DFT results

Compound & Symmetry & Functional & Remark & Result \\
\hline
ordered Ta0.5Nb0.5MoS4 & Imm2 & r²SCAN & doubtful & N(E) within ~0.4 eV of EF 0.331 states/eV per atom \\
TiTaRe2 & Pmmm & LDA & - & V/N 15.0 Å³ per atom \\